Calculated properties

WC run on ZrBaO₃ (space group I4/mcm, no. 140), +2.25% [100]/[001] shear strain (remark: doubtful) finished: hole mass (harmonic mean over directions) = 1.555 m_e
WC run on Pb₂CaTe₃ (space group Immm, no. 71) finished: hole mass (harmonic mean over directions) = 0.166 m_e
WC run on MgCdSeTe (space group Pmn2₁, no. 31) finished: hole mass (harmonic mean over directions) = 0.497 m_e
PBEsol run on InGa2AlAs4 (space group Pm), -1.5% uniaxial strain along [100] (remark: doubtful: the gap is so narrow that the bands may be inverted) finished: hole mass (harmonic mean over directions) = 0.076 m_e
HLE17 run on AlKSe₂ (space group I4/mcm, no. 140), +1.2% (001) biaxial strain finished: hole mass (harmonic mean over directions) = 1.643 m_e, median energy of the optical transitions = 6.992 eV
vdW-DF2 run on Hf₄Y₃LaO₁₄ (space group R3̄m, no. 166), -0.5% (0001) biaxial strain (remark: doubtful) finished: hole mass (harmonic mean over directions) = 0.801 m_e
SG4 run on C₁₂H₄N₂Se₂ (space group P1̄, no. 2) (remark: doubtful) finished: hole mass (harmonic mean over directions) = 3.129 m_e
rev-vdW-DF2 run on Mg₂SO₄ (space group P2/c, no. 13) finished: hole mass (harmonic mean over directions) = 0.534 m_e
LDA run on CIN (space group R3m, no. 160) finished: hole mass (harmonic mean over directions) = 1.705 m_e
r2SCAN+D3(BJ) run on GaSCl (space group Amm2, no. 38) finished: hole mass (harmonic mean over directions) = 1.637 m_e
PBEsol run on Sn₂LaKO₆ (space group P4/mmm, no. 123) (remark: doubtful) finished: hole mass (harmonic mean over directions) = 1.864 m_e
r2SCAN+rVV10 run on CO₂ (space group Pnma, no. 62) finished: hole mass (harmonic mean over directions) = 3.528 m_e
r²SCAN run on Cd5Mg3Se6Te2 (space group R3m) finished: hole mass (harmonic mean over directions) = 0.350 m_e
LDA run on Ge4SeTe3 (space group Pm), -1.6% uniaxial strain along [100] (remark: doubtful: the gap is so narrow that the bands may be inverted) finished: hole mass (harmonic mean over directions) = 0.086 m_e
rSCAN run on AlNa₃F₆ (space group I4/mmm, no. 139) (remark: doubtful) finished: hole mass (harmonic mean over directions) = 5.550 m_e
PBEsol run on GaAlZn₂Ag₂Te₆ (space group P1, no. 1) (remark: doubtful: the gap is so narrow that the bands may be inverted) finished: hole mass (harmonic mean over directions) = 0.586 m_e
r2SCAN+D4 run on Cd3Bi2S2Cl8 (space group C2/m) finished: hole mass (harmonic mean over directions) = 1.801 m_e
r²SCAN run on BeAs₂ (space group C2/c, no. 15) finished: hole mass (harmonic mean over directions) = 0.194 m_e
SCAN+rVV10 run on NaAuCl4 (space group C2/c) (remark: doubtful) finished: hole mass (harmonic mean over directions) = 2.272 m_e
PBEsol run on AlGa₄InAs₆ (space group Pmm2, no. 25) finished: hole mass (harmonic mean over directions) = 0.079 m_e, median energy of the optical transitions = 3.743 eV
PBEsol run on Cd4ZnS4Te (space group Imm2) (remark: doubtful) finished: hole mass (harmonic mean over directions) = 0.514 m_e
rVV10 run on CCl2F3I (space group Cmce) finished: hole mass (harmonic mean over directions) = 1.294 m_e
r²SCAN run on ZrPbO₃ (space group R3̄c, no. 167) finished: hole mass (harmonic mean over directions) = 0.739 m_e, median energy of the optical transitions = 6.593 eV
r2SCAN+D3(BJ) run on Sc₂Si₄O₁₁ (space group P1̄, no. 2), at 3 gigapascals (remark: doubtful) finished: hole mass (harmonic mean over directions) = 5.742 m_e
r²SCAN run on TiZrFr₈Te₈ (space group Amm2, no. 38) (remark: doubtful) finished: hole mass (harmonic mean over directions) = 1.777 m_e
LDA run on Sb2S3 (space group P21/m) finished: hole mass (harmonic mean over directions) = 0.326 m_e
PBEsol run on Ag3LaGa2O6 (space group C2/m), -1% uniaxial strain along [100] (remark: doubtful) finished: hole mass (harmonic mean over directions) = 1.686 m_e
PBEsol+U run on Ba5SrTi4O14 (space group Amm2), at 4.5 GPa (remark: doubtful) finished: hole mass (harmonic mean over directions) = 1.238 m_e
PBEsol run on GaNiTlF₆ (space group P312, no. 149) (remark: doubtful) finished: hole mass (harmonic mean over directions) = 6.820 m_e
LAK run on Ba2SnO2Te2 (space group P21/m) (remark: doubtful) finished: hole mass (harmonic mean over directions) = 2.564 m_e
GLLB-SC run on alpha-quartz SiO2 (space group P3221), +4.5% shear strain between [0001] and [11-20] finished: hole mass (harmonic mean over directions) = 3.089 m_e
r2SCAN+D3(BJ) run on C₆H₂Br₂N₂O (space group P2₁2₁2₁, no. 19), at 4 gigapascals finished: hole mass (harmonic mean over directions) = 4.704 m_e